Computed values

We ran r2SCAN + SOC on MnPd₇Te₂ (space group I4/mmm, #139) and found that its magnetic anisotropy constant is -0.13 MJ/m³ and its magnetic anisotropy energy is -0.15 meV per magnetic atom.